First-principles data

crystal	space group	system	functional	remark	result
Y2Pt3PdSi2	P3m1	in the unit cell of Y2Pt3PdGa2	AM05	-	density of states within about 0.2 eV of the Fermi energy 0.449 states/eV per atom
La2NiSb	Amm2	on the lattice of Sc2NiSb	OFR2	-	density of states within about 0.2 eV of the Fermi energy 0.706 states/eV per atom; average v_F 3.676 10⁵ m/s
LaYRhPd	Amm2	-	AM05	-	density of states within about 0.2 eV of the Fermi energy 0.630 states/eV per atom; average v_F 4.237 10⁵ m/s
Rh2CdHg3	Cmmm	-	HSE06	-	density of states within about 0.2 eV of the Fermi energy 0.276 states/eV per atom; G_Hill 40.85 GPa; Hill Young's modulus E_H 109.9 GPa; Poisson's ratio (Voigt–Reuss–Hill average) 0.345; speed of sound (longitudinal, polycrystalline) 3.485 km s⁻¹; polycrystalline shear wave velocity 1.696 km s⁻¹
ZrPb	Cmcm	-	HSE06	-	density of states within about 0.2 eV of the Fermi energy 0.412 states/eV per atom
La2CoRh2Ni	C2/m	-0.8% axial strain in the [010] direction	r2SCAN+SOC	-	density of states within about 0.2 eV of the Fermi energy 0.721 states/eV per atom
Ti	P6/mmm	-	TASK	-	density of states within about 0.2 eV of the Fermi energy 0.703 states/eV per atom; average v_F 2.381 10⁵ m/s
Mg3Rh2Ir	Cmmm	-	LDA	-	density of states within about 0.2 eV of the Fermi energy 0.754 states/eV per atom
TiTaMnNi	F-43m	+0.5% biaxial strain in the (001) plane	HSE06	-	density of states within about 0.2 eV of the Fermi energy 0.847 states/eV per atom; average v_F 3.406 10⁵ m/s; strain energy E_s 0.333 meV per atom; direction-averaged in-plane stress σ_ip (positive for tension) 0.986 GPa
CaCo2Si2	I4/mmm	biaxially strained by +2.4% in the (001) plane	PBEsol	-	density of states within about 0.2 eV of the Fermi energy 0.541 states/eV per atom; strain energy E_s 13.78 meV per atom; direction-averaged in-plane stress σ_ip (positive for tension) 5.847 GPa
Pd2PtCu	P4/mmm	in the unit cell of Pd2PtAu	r2SCAN+rVV10	-	density of states within about 0.2 eV of the Fermi energy 1.485 states/eV per atom; average v_F 2.581 10⁵ m/s
BaPt2As	I-42d	-3% uniaxial strain along [110]	HISS	doubtful	density of states within about 0.2 eV of the Fermi energy 0.182 states/eV per atom
Ta3Mo3Ge2Si	P-62m	-	HSE06	-	density of states within about 0.2 eV of the Fermi energy 0.243 states/eV per atom
CaYSn2	P4/mmm	-	r2SCAN+SOC	-	density of states within about 0.2 eV of the Fermi energy 0.543 states/eV per atom; average v_F 6.909 10⁵ m/s
TiRu2Ni	P4/mmm	-	r²SCAN	-	density of states within about 0.2 eV of the Fermi energy 0.925 states/eV per atom; average v_F 4.145 10⁵ m/s
HfZrTiSe6	P312	at a pressure of 1 GPa	vdW-DF-cx	-	density of states within about 0.2 eV of the Fermi energy 0.206 states/eV per atom
WP2	C2/m	biaxially strained by +3% in the (100) plane	HSE06	-	density of states within about 0.2 eV of the Fermi energy 0.154 states/eV per atom; strain energy E_s 32.21 meV per atom; direction-averaged in-plane stress σ_ip (positive for tension) 11.42 GPa
W3N	P6322	on the lattice of Ti3N	HSE06	-	density of states within about 0.2 eV of the Fermi energy 0.400 states/eV per atom
TiHfZr2	P4/mmm	in the unit cell of ScHfZr2	HISS+SOC	-	density of states within about 0.2 eV of the Fermi energy 1.200 states/eV per atom; average v_F 3.796 10⁵ m/s
MgNi2Al	P6_3/mmc	-	LAK	-	density of states within about 0.2 eV of the Fermi energy 0.563 states/eV per atom
Pt2Cu3	C2/m	-	AM05	-	density of states within about 0.2 eV of the Fermi energy 0.546 states/eV per atom
MnCo4InGa2	Pmmm	-	r²SCAN	doubtful	density of states within about 0.2 eV of the Fermi energy 0.406 states/eV per atom; degree of spin polarisation around E_F 46.67 %; maximum atom-resolved spin moment 3.425 Bohr magnetons
VAu	P4/nmm	-	LDA (VWN)	-	density of states within about 0.2 eV of the Fermi energy 1.349 states/eV per atom; average v_F 2.075 10⁵ m/s; degree of spin polarisation around E_F 5.71 %; maximum atom-resolved spin moment 0.264 Bohr magnetons
rutile-type RuO2	-	biaxially strained by -1.5% in the (001) plane	mBEEF	-	density of states within about 0.2 eV of the Fermi energy 0.458 states/eV per atom; strain energy E_s 7.019 meV per atom; direction-averaged in-plane stress σ_ip (positive for tension) -6.992 GPa
TaGaAl2	I4/mmm	-	HSE06	-	density of states within about 0.2 eV of the Fermi energy 0.086 states/eV per atom; G_Hill 113.2 GPa; Hill Young's modulus E_H 269.2 GPa; elastic stiffness coefficient c11 278.0 GPa; elastic stiffness coefficient c12 108.7 GPa; elastic stiffness coefficient c13 53.57 GPa
Ag2AuSbTe4	I-42m	-	PBEsol	-	density of states within about 0.2 eV of the Fermi energy 0.361 states/eV per atom; G_Hill 11.33 GPa; Hill Young's modulus E_H 31.62 GPa; elastic stiffness coefficient c11 61.07 GPa; elastic stiffness coefficient c12 46.59 GPa; elastic stiffness coefficient c13 45.63 GPa
YNiGe	P4/nmm	-	rSCAN	-	density of states within about 0.2 eV of the Fermi energy 0.838 states/eV per atom
Hf3ZrCN3	Pm-3m	-	HSE06	-	density of states within about 0.2 eV of the Fermi energy 0.215 states/eV per atom; G_Hill 199.4 GPa; Hill Young's modulus E_H 481.9 GPa; elastic stiffness coefficient c11 588.0 GPa; elastic stiffness coefficient c12 119.0 GPa; elastic stiffness coefficient c44 178.9 GPa
GdNiAs	P6_3/mmc	-	HSE06	-	density of states within about 0.2 eV of the Fermi energy 0.257 states/eV per atom; degree of spin polarisation around E_F 69.72 %; maximum atom-resolved spin moment 7.098 Bohr magnetons
Ni4AgSb	C2/m	-	r2SCAN+rVV10	-	density of states within about 0.2 eV of the Fermi energy 0.795 states/eV per atom
Ca2Al3	Immm	-	PBEsol	-	density of states within about 0.2 eV of the Fermi energy 0.631 states/eV per atom; G_Hill 29.82 GPa; Hill Young's modulus E_H 74.20 GPa; ħω_p (directional average) 4.886 eV; ρ × λ (directional average) 13.89 10⁻¹⁶ Ω m²; Poisson's ratio (Voigt–Reuss–Hill average) 0.244
ScZn3	Pm-3m	-	LDA	-	density of states within about 0.2 eV of the Fermi energy 0.824 states/eV per atom; average v_F 4.854 10⁵ m/s